{"formula": "tetragonal Ni2AuIn", "sg": "No. 119", "case": "(100) surface, slab thickness = 5.7 Å", "xc": "DFT-r2SCAN", "surface energy [J m⁻²]": 1.52}
{"formula": "Ce2N2Se", "sg": "P-3m1", "case": "(11-20) surface, 7.8 Å film", "xc": "PET-OMat-S+D3(BJ) (machine-learned potential)", "surface energy [J m⁻²]": 1.23}
{"formula": "cubic LaAgZn2", "sg": "No. 225", "case": "(110) surface, slab thickness = 7.2 Å", "xc": "DFT-PBEsol", "surface energy [J m⁻²]": 0.97}
{"formula": "orthorhombic antimony oxysulfide", "sg": "No. 36", "case": "(100) surface, slab thickness = 3.9 Å", "xc": "DFT-r2SCAN", "surface energy [J m⁻²]": 0.18}
{"formula": "RuNiGeSi", "sg": "P21", "case": "(100) surface, 9.3 Å film", "xc": "DFT-r2SCAN", "surface energy [J m⁻²]": 2.05}
{"formula": "orthorhombic Ti3Ir2CuGaAl2", "sg": "No. 38", "case": "(010) surface, slab thickness = 6.2 Å", "xc": "DFT-HSE06", "remark": "doubtful: it includes the strain energy of another functional's geometry", "surface energy [J m⁻²]": 2.56}
{"formula": "triclinic Ta8Nb5", "sg": "No. 2", "case": "(100) surface, slab thickness = 10.5 Å", "xc": "DFT-HSE06", "remark": "doubtful: it includes the strain energy of another functional's geometry", "surface energy [J m⁻²]": 2.62}
{"formula": "RhPd5", "sg": "Cmmm", "case": "(010) surface, 5.8 Å film", "xc": "DFT-r2SCAN", "surface energy [J m⁻²]": 1.71}
{"formula": "Ni3AgSn3", "sg": "Cm", "case": "(010) surface, 10.2 Å film", "xc": "r²SCAN+rVV10", "remark": "doubtful: it includes the strain energy of another functional's geometry", "surface energy [J m⁻²]": 1.33}
{"formula": "tetragonal TiW2", "sg": "No. 139", "case": "(100) surface, slab thickness = 11.0 Å", "xc": "DFT (LDA)", "remark": "doubtful: it includes the strain energy of another functional's geometry", "surface energy [J m⁻²]": 3.50}
{"formula": "monoclinic Sc5Ga2N7", "sg": "No. 12", "case": "(001) surface, slab thickness = 13.7 Å", "xc": "DFT-r2SCAN", "surface energy [J m⁻²]": 2.07}
{"formula": "TiRh2", "sg": "Cmmm", "case": "(100) surface, 7.6 Å film", "xc": "DFT-r2SCAN", "surface energy [J m⁻²]": 2.57}
{"formula": "orthorhombic AuAg", "sg": "No. 51", "case": "(001) surface, slab thickness = 20.0 Å", "xc": "SevenNet-l3i5 (machine-learned potential)", "surface energy [J m⁻²]": 0.65}
{"formula": "monoclinic Sr2AuCu", "sg": "No. 11", "case": "(010) surface, slab thickness = 8.9 Å", "xc": "HSEsol+SOC", "remark": "doubtful: it includes the strain energy of another functional's geometry", "surface energy [J m⁻²]": 0.65}
{"formula": "cubic MgZrPdCu", "sg": "No. 216", "case": "(110) surface, slab thickness = 6.8 Å", "xc": "DFT-HSE06", "remark": "doubtful: it includes the strain energy of another functional's geometry", "surface energy [J m⁻²]": 1.41}
{"formula": "orthorhombic Ta3W2Mo3", "sg": "No. 71", "case": "(010) surface, slab thickness = 9.0 Å", "xc": "DFT-PBEsol", "surface energy [J m⁻²]": 3.15}
{"formula": "HfPd4Al3", "sg": "R-3m", "case": "(11-20) surface, 4.4 Å film", "xc": "DFT-PBEsol", "surface energy [J m⁻²]": 1.48}
{"formula": "Pd3Au3Ag", "sg": "P63/m", "case": "(0001) surface, 11.7 Å film", "xc": "PET-OMat-S (machine-learned potential)", "surface energy [J m⁻²]": 0.91}
{"formula": "orthorhombic Co2PtNi4", "sg": "No. 44", "case": "(100) surface, slab thickness = 6.3 Å", "xc": "DFT-r2SCAN", "surface energy [J m⁻²]": 2.31}
{"formula": "SrPbSe2", "sg": "R-3m", "case": "(11-20) surface, 6.5 Å film", "xc": "DFT-HSE06", "surface energy [J m⁻²]": 0.67}
{"formula": "AuGaS2", "sg": "Cc", "case": "(010) surface, 4.2 Å film", "xc": "DFT-r2SCAN", "surface energy [J m⁻²]": 0.02}
{"formula": "trigonal TlMnAsI6", "sg": "No. 149", "case": "(11-20) surface, slab thickness = 11.0 Å", "xc": "GAM", "remark": "doubtful: it includes the strain energy of another functional's geometry", "surface energy [J m⁻²]": 0.02}
{"formula": "hexagonal scandium monosulfide", "sg": "No. 194", "case": "(11-20) surface, slab thickness = 5.4 Å", "xc": "DFT-HSE06", "remark": "doubtful: it includes the strain energy of another functional's geometry", "surface energy [J m⁻²]": 1.09}
{"formula": "monoclinic La3Ag2Ga4", "sg": "No. 12", "case": "(010) surface, slab thickness = 9.2 Å", "xc": "DFT-PBEsol", "surface energy [J m⁻²]": 1.23}
{"formula": "Cs2RhF4Cl2", "sg": "I4/mmm", "case": "(100) surface, 3.5 Å film", "xc": "WC", "remark": "doubtful: it includes the strain energy of another functional's geometry", "surface energy [J m⁻²]": 0.20}
{"formula": "YPt2GaGe", "sg": "P4/nmm", "case": "(100) surface, 6.2 Å film", "xc": "DFT-r2SCAN", "surface energy [J m⁻²]": 1.32}
{"formula": "orthorhombic Al5PAsSb3", "sg": "No. 44", "case": "(010) surface, slab thickness = 4.2 Å", "xc": "r²SCAN+D3(BJ)+SOC", "remark": "doubtful: it includes the strain energy of another functional's geometry", "surface energy [J m⁻²]": 0.70}
{"formula": "tetragonal CoPt2Ni", "sg": "No. 139", "case": "(100) surface, slab thickness = 3.8 Å", "xc": "r²SCAN+rVV10", "remark": "doubtful: it includes the strain energy of another functional's geometry", "surface energy [J m⁻²]": 2.54}
{"formula": "tetragonal Ta4Ir5Zn", "sg": "No. 123", "case": "(110) surface, slab thickness = 8.1 Å", "xc": "PET-OMat-S (machine-learned potential)", "surface energy [J m⁻²]": 2.55}
{"formula": "tetragonal SrRuRhSi2", "sg": "No. 119", "case": "(100) surface, slab thickness = 4.2 Å", "xc": "PET-MAD-S 1.6 (machine-learned potential)", "surface energy [J m⁻²]": 1.75}
{"formula": "orthorhombic Hf2TaGe6", "sg": "No. 21", "case": "(001) surface, slab thickness = 20.7 Å", "xc": "PET-OMAD-S (machine-learned potential)", "surface energy [J m⁻²]": 1.61}
{"formula": "tetragonal KLiS", "sg": "No. 129", "case": "(100) surface, slab thickness = 4.3 Å", "xc": "PET-OMAD-S (machine-learned potential)", "surface energy [J m⁻²]": 0.38}